Crystal, Symmetry, Theory, Result
Cs2MnF2I4, "I4/mmm, no. 139", r2SCAN meta-GGA, ρ 4.092 g/cm3; mean distance to the closest neighbouring atom 2.695 Å
RbYbSe2, "P6_3/mmc, no. 194", HSE06 hybrid DFT, ρ 5.850 g/cm3; mean distance to the closest neighbouring atom 2.985 Å; lattice parameter along the a axis 4.145 Å; unit-cell edge length c 15.89 Å; average Rb-site bond length (6 nearest neighbors) 3.422 Å